First-principles data

| compound | system | theory | remark | E_t − E_v (+5/+4), a-In3GaZn2O8 [eV] | E_t − E_v (+3/+2), a-In3GaZn2O8 [eV] |
|---|---|---|---|---|---|
| nitrogen on the oxygen site with added hydrogen near the interface of a-HfO2 on a-In3GaZn2O8 | 6.4 Å from interface 1 on the amorphous In3GaZn2O8 side | HSE06 | one site in one model; a metastable level; the glass itself may hold the carrier; the passivant doesn't stay bonded at the defect; includes a wider rearrangement of the stack; its depth differs with its charge; this method missed its lab check | 0.49 | 2.00 |